Calculated properties

| Formula | Functional | Minimum adsorbate–surface C–Si distance [Å] | Minimum adsorbate–surface N–Si distance [Å] | Minimum adsorbate–surface C–Ni distance [Å] | Longest C-N bond length in the adsorbate [Å] | Largest C-C bond length inside the adsorbate [Å] |
|---|---|---|---|---|---|---|
| CH2C(CH2)NCH adsorbed on Ni/Si-terminated NiSi(010) (axes b < a < c) | rev-vdW-DF2 | 1.85 | 1.88 | 2.19 | 1.41 | 1.50 |